{"formula": "CdIrF₆", "sg": "R3̄, No. 148", "xc": "HISS", "average volume per atom [Å³/atom]": 15.3}
{"formula": "MgLa₂Al₇", "sg": "P4̄m2, No. 115", "xc": "PET-OMat-S (machine-learned potential)", "bulk modulus B [GPa]": 64}
{"formula": "NbW₂RuC₄", "sg": "Cmm2, No. 35", "xc": "PET-OMat-S (machine-learned potential)", "average volume per atom [Å³/atom]": 10.6}
{"formula": "Li₂NaAuO", "sg": "P4/mmm, No. 123", "xc": "WC", "calculated E_g (direct) [eV]": 1.233}
{"formula": "InAlBAs₃", "sg": "Pmn2₁, No. 31", "xc": "vdW-DF-cx", "calculated E_g (direct) [eV]": 0.513}
{"formula": "Sn₇Ge₃PbSi", "sg": "P3m1, No. 156", "case": "pressurized to 4.5 GPa", "xc": "DFT-r2SCAN", "lattice parameter along the a axis [angstrom]": 4.335, "unit-cell parameter c [angstrom]": 21.29, "theoretical density [g cm⁻³]": 6.155, "average distance from each atom to its closest neighbor [angstrom]": 2.614, "shortest Sn nearest-neighbour distance [angstrom]": 2.591, "d_max from Sn to its first coordination shell [angstrom]": 2.772}
{"formula": "K₂NbO₃F", "sg": "I4mm, No. 107", "xc": "DFT-r2SCAN", "ΔE_f [eV atom⁻¹]": -2.82}
{"formula": "Hf₃ZrSe₈", "sg": "P2/m, No. 10", "xc": "DFT-PBEsol", "remark": "doubtful: it relaxed to a cell whose proportions differ from the given one's by over 8%", "ΔE_f [eV atom⁻¹]": -1.18}
{"formula": "LaSc3N4", "sg": "P4/mmm", "xc": "DFT-PBEsol", "average volume per atom [Å³/atom]": 13.1}
{"formula": "niobyl arsenate", "sg": "P4/n, No. 85", "xc": "DFT (LDA)", "remark": "doubtful: it includes the strain energy of another functional's geometry", "ΔE_f [eV atom⁻¹]": -2.26}
{"formula": "Pd2P", "sg": "Fm-3m", "case": "on the lattice of Cu2P", "xc": "DFT (LDA)", "softest optical mode frequency at q = 0 (negative if unstable) [cm^-1]": 226.7}
{"formula": "Hg2Zn5STe6", "sg": "R3m", "xc": "PET-OMat-S (machine-learned potential)", "softest optical mode frequency at q = 0 (negative if unstable) [cm^-1]": 15.55}